Formula & Space group & System & Theory & Electron affinity (EA) [eV] \\
\hline
rhombohedral Ga$_5$As$_4$Sb(11-20) & R3m, No. 160 & film 8.1 angstroms in thickness & WC & 3.90 \\
trigonal GaAlNP(11-20) & P3m1, No. 156 & film 3.5 angstroms in thickness & DFT-r2SCAN & 2.99 \\